RPBE//rev-vdW-DF2 predicts that N2H4(ads) → NH2NH(ads) + H(ads) on Ru(10-15) with 2.2 nm⁻² of preadsorbed trimethylenemethane (1.35 nm² cell, tmm: trimethylenemethane) (remark: the layer has a lower arrangement that the search missed; counts from the reactant's rearranged layer; the search may have missed a lower arrangement of the layer) has a difference in gas-referenced transition-state energy between the covered and clean surfaces (covered − clean) of 0.15 eV.